- gas-phase reaction GaMe2(acac) → GaMe(acac) + Me, acac: acetylacetonato: r2SCAN-D4//PBE0-D3(BJ) (remark: not checked against measurements) bond dissociation enthalpy at 298 K 305.0 kJ/mol
- wurtzite Al0.83Sc0.17N with Gd on 4.17% of the cation sites, stress-free, one quasi-random Al38Sc8Gd2N48 cell: GGA-PBEsol (remark: the same calculation in r2SCAN+rVV10 missed its lab check) electromechanical coupling kt² 13.1 %
- isolated Ar⁰–Re⁰ atom pair, lowest electronic state found, the interaction energy over the bare nuclei's repulsion: scalar-relativistic r2SCAN (remark: not checked against measurements; lacks spin-orbit coupling, which matters here) screening function (1.6 Å apart) 0.00102, screening function (1.8 Å apart) 0.000572, screening function (2 Å apart) 0.000321, screening function (2.2 Å apart) 0.000187, screening function (2.4 Å apart) 0.000115, screening function (2.6 Å apart) 7.31e-05
- SrF2(111), reaction Sr* + F* + C2H6(g) → Sr(C2H5)* + HF(g) at a top Sr atom (originally bonded to 7 F), 1.29 nm² cell: ωB97M-V//r2SCAN+rVV10 (remark: not checked against measurements) reaction energy of the ligand's uptake 3.25 eV
- InGaZnO₄ (amorphous, quench rate = 3 K/ps), Zn atom (bonded to 4 O; 3.95 Å from the defect) at an O vacancy (charge 0; the missing O was bonded to 2 In and 1 Ga; nearest metals Ga at 1.5 Å, In at 1.8 Å, In at 2.4 Å, Zn at 3.2 Å and Zn at 3.2 Å): LAK on r2SCAN geometries (remark: such values missed their lab check; a learned potential made the glass) quadrupole coupling C_Q of ⁶⁷Zn 10.8 MHz
- Ru(0001), with a quarter layer of O in hcp hollows (2×2), C atom (bonded to H and 2 C, and to Ru of the surface; one of 4 alike) of intact adsorbed benzaldehyde, coverage 0.99 per nm²: r2SCAN+rVV10 (remark: a bond of the surface opens) bond length C-H 1.09 Å, shortest bond length C-C 1.44 Å, longest bond length C-C 1.46 Å, bond length C-Ru (to the surface) 2.17 Å, height above the adsorbate-free surface's top heavy atom 1.0 Å
- gaseous MoCl(PMe3), name: chloro(trimethylphosphine)molybdenum: PBE0-D3(BJ)//ωB97X-D3(BJ) (remark: not checked against measurements) vertical ionization energy 7.21 eV, adiabatic ionization energy 6.41 eV, vertical electron affinity 0.23 eV, adiabatic electron affinity 0.25 eV, anion vertical detachment energy 0.30 eV
- 4H-CSi (No. 186), chlorine-for-carbon substitution, 4H polytype, charge +2, spin 1/2, on the hexagonal site of C, about Cs symmetry, nucleus: Si with 4 C at 1.88 to 1.90 Å and 1 Si at 2.62 Å, 2.62 Å from the atom with the most spin, mean of 2 alike: DD-PBE0 on HSE06 geometries (remark: the isotropic part lacks core polarization) isotropic ²⁹Si hyperfine coupling a -25.7 MHz, axial ²⁹Si hyperfine coupling b (A∥ = a + 2b) -1.05 MHz
- t-HfO₂ (001) slab in vacuum (P42/nmc, 6 cation layers), indexed on a 3.6 × 3.6 × 5.2 Å cell, with 1 HCl taken up on each face per 25 Å² cell: r2SCAN+rVV10 (remark: not checked against measurements; the film left that phase as it relaxed, and what it became depends on the search; sensitive to the arrangement of H) effective coordination number in cation layer 1 (counted from the face with the higher vacuum level) 6.0, effective coordination number in cation layer 2 (counted from the face with the higher vacuum level) 6.5, effective coordination number in cation layer 3 (counted from the face with the higher vacuum level) 6.6, effective coordination number in cation layer 4 (counted from the face with the higher vacuum level) 6.6, effective coordination number in cation layer 5 (counted from the face with the higher vacuum level) 6.6, effective coordination number in cation layer 6 (counted from the face with the higher vacuum level) 5.4
- amorphous In-Zn oxide (In:Zn = 1:5), In atom (with a share of the trapped electrons; neighbours O at 2.17, 2.22 and 2.27 Å; nearest metal Zn at 2.80 Å; 4.38 Å from the defect) at interstitial H (charge -1; as a hydroxyl; nearest metals Zn at 2.4 Å, Zn at 2.4 Å, Zn at 2.6 Å, Zn at 2.8 Å and Zn at 2.9 Å): r2SCAN ΔSCF (remark: not checked against measurements; a learned potential made the glass; it may ionize in a larger cell; metals trap two of the electrons, and in HSE06 such forms are almost never as stable as charge +1; includes a lasting rearrangement of the glass; without the cell's charged background, about 0.2 eV higher per unit of positive charge) core-level In 3d binding-energy shift (relative to its element's mean in the defect-free film) -0.42 eV
- the 180° domain wall on (010) in polar orthorhombic (Pca21) ZrO2, with the tetragonal pattern kept and the polar layers shifted by half a cell, at +1% biaxial strain across the polar axis: r2SCAN+rVV10 (remark: not checked against measurements) wall energy 251.6 mJ/m², barrier for the whole wall to move one step (with oxygen staying in its cation tetrahedron) 54.5 mJ/m², field that removes the barrier for the whole wall to move at 0 K (with oxygen staying in its cation tetrahedron) 3.0 MV/cm, change in polarization across the wall (with oxygen staying in its cation tetrahedron) 99.8 μC/cm², expansion across the wall 8 pm
- bare TiN(100), reaction [C4H10O3P]* + Mo(PhEt)2 → [C4H10O3P]Mo(PhEt)* + PhEt (Mo(PhEt)2 = bis(ethylbenzene)molybdenum) at a full inhibitor layer of butylphosphonic acid (bound by BuPO3H2 → PC4H10O3* + ½ H2; 5.6 per nm²), 1.78 nm² cell, gas at 10 Pa: transition-state theory on rev-vdW-DF2//r2SCAN+rVV10 (remark: not checked against measurements; from a constrained structure, not a true saddle; the final products' energy is unknown; with estimated vibrations) log10 of the net rate per site in s⁻¹, ignoring competing reactions (150 °C) -101.8, log10 of the net rate per site in s⁻¹, ignoring competing reactions (250 °C) -82.7, log10 of the net rate per site in s⁻¹, ignoring competing reactions (350 °C) -69.7
- H/Si(110) at a coverage of one H on every top-layer Si atom, etch step (*Si)(*SiH)2SiH + HBr(g) → (*SiH)2SiHBr + *SiH (HBr breaking the Si-Si back bond), 1.25 nm² cell: HSE06-D3(BJ)//r2SCAN+rVV10 (remark: its k-points omit Γ, so the gap may be too wide) calculated gap of the thin slab with its surface states (before the step) 2.51 eV, highest occupied level of the slab (before the step, relative to vacuum) -5.54 eV, lowest unoccupied level of the slab (before the step, relative to vacuum) -3.03 eV, calculated gap of the thin slab with its surface states (at the transition state) 2.21 eV, calculated gap of the thin slab with its surface states (with the products adsorbed) 2.54 eV
- amorphous WO₃ with an OH density of 4.1 nm⁻², as a model of native W oxide, reaction O-H* + HfCp2Cl2 → O-Hf(C5H5)2Cl* + HCl (HfCp2Cl2 = dichlorobis(cyclopentadienyl)hafnium), 1.46 nm² cell, gas at 10 Pa: transition-state theory on HSE06-D3(BJ)//r2SCAN+rVV10 (remark: r2SCAN+rVV10 missed its lab check on sticking probabilities; a lower path may exist; a structure isn't fully relaxed; one patch of a glass that a learned potential made) Arrhenius activation energy of the reaction from the adsorbed state (250 °C) 0.58 eV, log10 of the rate constant of the reaction from the adsorbed state in s⁻¹ (250 °C) 6.2, log10 of the reverse rate constant in s⁻¹ (250 °C) 7.5, log10 of the reaction probability per collision (250 °C) -0.8
- amorphous In-Ga-Zn-O (In:Ga:Zn = 1:3:2), O atom (of a hydroxyl; neighbours Zn at 2.04 Å (which has 4 O), In at 2.13 Å (5 O), Zn at 2.36 Å (5 O); H at 0.971 Å; 0.97 Å from the defect) at interstitial H (charge +1; as a hydroxyl; nearest metals Zn at 2.4 Å, Zn at 2.5 Å, In at 2.6 Å, Zn at 2.7 Å and Zn at 3.0 Å): r2SCAN with a full core hole (remark: such values missed their lab check; a learned potential made the glass) shift of the onset of the O K-edge absorption (relative to the same atom without the defect) 1.57 eV, shift of the centroid of the O K-edge absorption (relative to the same atom without the defect) 0.59 eV
- Ru(tmm)(CO)₂ + NH₃ → RuH(NH₂)(tmm)(CO)₂ (oxidative addition, gas phase), tmm: trimethylenemethane: transition-state theory with Eckart tunneling on PW6B95-D3(BJ)//ωB97X-D3(BJ) (remark: the same calculation in ωB97M-V missed its lab check on rates; may be far slower at low pressure; the pair may be trapped as a complex) log10 of the rate constant in cm³ molecule⁻¹ s⁻¹ (100 °C, high-pressure limit) -28.6, log10 of the rate constant in cm³ molecule⁻¹ s⁻¹ (200 °C, high-pressure limit) -25.4, log10 of the rate constant in cm³ molecule⁻¹ s⁻¹ (300 °C, high-pressure limit) -23.3, log10 of the rate constant in cm³ molecule⁻¹ s⁻¹ (400 °C, high-pressure limit) -21.7
- amorphous MoO₃ surface bearing 4.1 OH groups per square nanometer, a model of the native oxide on Mo metal, reaction O-H* + Hf(NMe2)4 → O-Hf(NMe2)3* + HNMe2 (Hf(NMe2)4 = tetrakis(dimethylamido)hafnium) at a full inhibitor layer of aniline (bound by aniline + OH* → C6H6N* + H2O; 2.7 per nm²), less one molecule per cell,, 1.46 nm² cell, gas at 10 Pa: transition-state theory on optB88-vdW//r2SCAN+rVV10 (remark: not checked against measurements; one patch of a glass that a learned potential made; with estimated vibrations) Arrhenius activation energy of desorption of the gaseous product (250 °C) 0.80 eV, log10 of the rate constant of desorption of the gaseous product in s⁻¹ (250 °C) 11.0
- loss of one Br atom from adsorbed SiBrI₂ to the surface, forming SiI₂* and Br*, on Si-terminated TaSi₂(101̄2): optB88-vdW//rev-vdW-DF2 (remark: not checked against measurements) reaction energy (each species adsorbed separately) -0.22 eV
- gas-phase ion-pair formation e⁻ + Ga(vinyl) → Ga⁺ + C2H3⁻ + e⁻: r2SCAN-D4//ωB97X-D3(BJ) (remark: not checked against measurements) thermochemical threshold energy at 0 K 8.55 eV
- gas-phase ion-pair formation e⁻ + SnHEt → SnH⁻ + C2H5⁺ + e⁻: CCSD(T)//ωB97X-D3(BJ) (remark: not checked against measurements) thermochemical threshold energy at 0 K 9.05 eV
- ZnEt2 adsorbed on Si0.5Ge0.5(100)-(2×1), with one H on each dimer atom, coverage 0.82 per nm², reacted: split into ZnC2H5 (on Ge) and C2H5 (on Si), 1 Zn-C bond opened: rev-vdW-DF2//r2SCAN+rVV10 (remark: not checked against measurements; one random arrangement of the alloy; other products may be lower) reactive adsorption energy from the gas (negative if exothermic) -0.93 eV
- TiC (Fm-3m), Co migration by the vacancy mechanism, on C's site, paired with a vacancy of C: r²SCAN (remark: this method missed its lab check; a lower path may be missing) activation energy of diffusion at a fixed vacancy concentration 2.21 eV
- methyl-functionalized amorphous SiO₂ (model of SiOCH) with 2.8 Si-CH₃/nm² and 1.4 OH/nm², reaction O-H* + WCl5 → O-WCl4* + HCl, 1.45 nm² cell, gas at 10 Pa: transition-state theory on rev-vdW-DF2//r2SCAN+rVV10 (remark: this method missed its lab check on sticking probabilities; one patch of a glass that a learned potential made; the slab may have a lower form) log10 of the net rate per site in s⁻¹, ignoring competing reactions (150 °C) 1.3, log10 of the net rate per site in s⁻¹, ignoring competing reactions (250 °C) 0.8, log10 of the net rate per site in s⁻¹, ignoring competing reactions (350 °C) 0.5, log10 of the net rate per site in s⁻¹, ignoring competing reactions (450 °C) 0.2
- hydroxylated α-Al2O3(0001), with 15.3 bridging OH per nm², band of the Si-N stretch of N bonded to two C and Si (one mode per cell) at the reacting site after the step O-H* + SiMe2(NMe2)2 → O-SiMe2(NMe2)* + HNMe2, 1.4 nm² cell: rev-vdW-DF2 (remark: not checked against measurements; the product may have lower forms) infrared intensity (per cell, field normal to the surface) 0.2 km/mol